Simulation summary

Formula & Symmetry & System & Theory & Remark & Result \\
\hline
Si$_3$H$_8$* → SiH$_3$SiHSiH$_3$* + H* on Co/Si-terminated CoSi(100) with 1.9 (Cp) per nm² already adsorbed & - & lateral cell area: 1.56 nm² & rev-vdW-DF2 & - & Si-H distance in the transition state (breaking bond) 2.50 Å; magnitude of the transition state's imaginary frequency (rigid slab) 496 cm-1; net Bader charge on the adsorbate in the transition state -0.25 e; zero-point correction to the forward barrier -0.07 eV \\
Cr monomer on Rh(100) & - & - & transition-state theory on PBEsol with r²SCAN+rVV10's prefactor & the same calculation in r2SCAN+rVV10 missed its lab check on barriers; functionals disagree on its spin & rate per path of hopping in the easiest direction (25 °C) 0.44 s⁻¹; rate per path of hopping in the easiest direction (100 °C) 170 s⁻¹; rate per path of hopping in the easiest direction (250 °C) 160000 s⁻¹; rate per path of hopping in the easiest direction (400 °C) 7e+06 s⁻¹ \\
single interstitial Ni atom in a-Zr$_2$Al$_2$O$_7$ & - & charge state +2, averaged over cells & DFT (r2SCAN) & a learned potential made the glass & Bader charge of Ni (at the start of migration) 1.26 e; net spin moment (at the start of migration) 2 μB; distance from Ni to its nearest atom (at the start of migration) 1.98 Å; strain energy of the glass (at the start of migration) 2.46 eV \\
amorphous In2O3 & - & O atom (bonded to 3 In; to 4 In without the defect; 3.65 Å from the defect) at an O vacancy (charge 0; the missing O was bonded to 4 In; nearest metals In at 2.0 Å, In at 2.1 Å, In at 2.3 Å, In at 2.8 Å and In at 3.4 Å) & LAK on r²SCAN geometries & such values missed their lab check; a learned potential made the glass; the structure isn't a minimum in HSE06; it may ionize in a larger cell & quadrupole coupling C_Q of ¹⁷O 4.90 MHz \\
AlN & - & calcium dopant on an aluminum site complexed with a magnesium dopant on an aluminum site (CaAl–MgAl), charge 0, spin 1, about Cs symmetry, nucleus: N with 3 Al at 1.92 to 1.94 Å and 1 Ca at 2.22 Å, with the most spin & r²SCAN on HSE06 geometries & the ground state is unsure; in a test radical the isotropic part was over 25% off the all-electron value & isotropic ¹⁴N hyperfine coupling a 21.1 MHz; axial ¹⁴N hyperfine coupling b (A∥ = a + 2b) 16.6 MHz \\
aqueous cleavage of the Si-As bond of SiH2(OH)-AsH2 (a cluster model of arsenic-doped silicon) by HF2⁻ with NH4⁺ & - & explicit solvation by 3 extra waters, 1 molar etchant in preassociated form, associative channel, distinct from the lowest channel identified & LC-ωPBE-D3(BJ)/SMD//B3LYP-D4 & this method missed its lab check & Gibbs energy barrier at 25 °C (largest rise from the reactants or any minimum reached first) 61.8 kJ/mol \\
polar orthorhombic (Pca21) HfO2 with Y on 6.25% of the cation sites and W on 3.12% of the cation sites & - & stress-free, one quasi-random Hf29Y2WO64 cell, uniform polarization reversal with oxygen crossing the cation planes, through Pbcm & DFT (r2SCAN) & the same calculation in r2SCAN+rVV10 missed its lab check; real films switch at far lower fields & intrinsic coercive field from the path's steepest slope (forward) 19.0 MV/cm; intrinsic coercive field from the path's steepest slope (backward) 19.0 MV/cm \\
4H-SiC & - & fluorine dopant on a carbon site complexed with fluorine at an interstitial site ($\mathrm{F_{C}}$–$\mathrm{F_{i}}$), at the k site of C, total magnetic moment 0 μ_B for q = +2 and 1 μ_B for q = +1 & DFT (r2SCAN) & - & mass-weighted displacement ΔQ between the charge states (+2/+1) 0.48 amu^½ Å; largest displacement of an atom between the charge states (+2/+1) 0.03 Å \\
an O vacancy with added 2 H near the interface of SiO2 on the polar faces of GaN & - & 1.4 Å into the amorphous SiO2 from interface 2, the N face, (000-1), of GaN against SiO2 & HISS & one site in one model; includes a wider rearrangement of the stack; not checked against measurements & binding energy (positive if bound) relative to 2 free H atoms (charge +2 before and after) 4.54 eV; binding energy (positive if bound) relative to 2 free H atoms (Fermi level at mid-gap of GaN) 4.54 eV \\
V_Si defect in the near-interface region of SiO$_2$-on-Si$_{0.75}$Ge$_{0.25}$(001) with Si$_{0.75}$Ge$_{0.25}$ pseudomorphically strained to Si & - & 0.9 Å from interface 1 on the Si$_{0.75}$Ge$_{0.25}$ side, at a site with 2 O and 2 Si nearest neighbours & TASK & one site in one model; the defect moves or rebonds away from this site; includes a wider rearrangement of the stack; not converged with the cell's size; the same calculation in HSE06 missed its lab check & transition level above valence band of Si0.75Ge0.25 (0/-1) 0.49 eV \\
interstitial O near the interfaces of the Hf$_{0.5}$Zr$_{0.5}$O$_2$/SiO$_2$/Si(001) structure & - & 0.1 Å deep on the Si side of interface 4, lower Si(001)/SiO$_2$, 2 Si bonds at q = 0, 2 Si bonds at q = -2 & DFT (r2SCAN) & one site in one model; one charge is only metastable; the defect moves or rebonds away from this site; not converged with the cell's size; the same calculation in HSE06 missed its lab check & transition level above valence band of Si (0/-1) 1.80 eV \\
a free film of body-centred tetragonal (P42/mnm) GaN & - & bare, from bulk and surface energies alone & PBEsol on r²SCAN+rVV10 geometries & the same calculation in r2SCAN+rVV10 missed its lab check; rough under about 2 nm & thickness below which it is more stable than the wurtzite (P63mc) phase (at that phase's density) 1.4 nm \\
BN & F-43m & Zn on B's site, charge 0, spin 1/2, about C3v symmetry, nucleus: B with 4 N at 1.50 to 1.58 Å, 3.19 Å from the atom with the most spin, mean of 6 alike & PBEsol on HSE06 geometries & - & isotropic ¹¹B hyperfine coupling a -1.53 MHz; axial ¹¹B hyperfine coupling b (A∥ = a + 2b) 0.29 MHz; net spin on the atom (in its Voronoi cell) 0.000 electrons \\
product complex formed when RhCl3 exchanges ligands with Al(N(CH3)2)3 in the gas phase, giving Rh(N(CH3)2)Cl2 and Al(N(CH3)2)2Cl & - & 2S+1 = 1 & PW6B95-D3(BJ)//ωB97X-D3(BJ) & not checked against measurements; a ground state's spin is unsure & enthalpy at 298 K relative to the separated reactants -352.3 kJ/mol \\
monoclinic HfO$_2$ & - & calcium dopant on a hafnium site complexed with fluorine at an interstitial site ($\mathrm{Ca_{Hf}}$–$\mathrm{F_{i}}$), total magnetic moment 1 μB for q = -2 and 0 μB for q = -3, metastable configuration at q = -2 & DD-r²SCAN & one charge is never the lowest (negative U); such values missed their lab check & vertical emission energy if radiative (electron capture at charge -2) 2.48 eV; vertical photoionization energy (electron release from charge -3) 5.79 eV \\
Cl diffusion along the Σ3 (111)[1-10] symmetric tilt grain boundary in fcc Cu & - & - & DFT (PBEsol) & the same calculation in r2SCAN missed its lab check & energy of the substitutional Cl above the most stable state of Cl there 0.00 eV; energy of the pair of substitutional Cl and a vacancy on Cu sites above the most stable state of Cl there 0.46 eV \\